SrPd2In2 (space group I4/mmm); r2SCAN, for the best-conducting or the mean polarisation; lowest plasmon resonance energy (max-conductivity or avg. polarization): 10.33 eV